DFT results

Task: estimate the ωB97M-V/C-PCM//B3LYP-D4 result for In–As bond oxidation in In(OH)2(H2O)-AsH2 (InAs cluster model) by aqueous H2O2 (1 M etchant, +3 explicit H2O, multi-step oxidation) (remark: this method missed its lab check; the change with temperature is unreliable; probably too high, as this functional overestimates saddles with a long O-O bond; the metal has fewer neighbors than in many solids, so may react far more easily than its film; the metal may hold too few waters; ωB97M-V's barriers on metals are below measured ones).
Answer: log10(k_Eyring/s⁻¹) per bond at 80 °C with 1 mol/L etchant -5.2

Task: estimate the r2SCAN-D4/SMD//B3LYP-D4 result for H3PO4-mediated Ge–O bond scission in the GeO2 model cluster Ge(OGeH3)2(OH)-OGeH3 in water (extra explicit waters: 3, etchant: 1 M, mechanism: associative) (remark: this method missed its lab check; the change with temperature is unreliable).
Answer: log10(k_Eyring/s⁻¹) per bond at 80 °C with 1 mol/L etchant 6.9 and log10(k_Eyring/s⁻¹) per bond at 160 °C with 1 mol/L etchant 5.9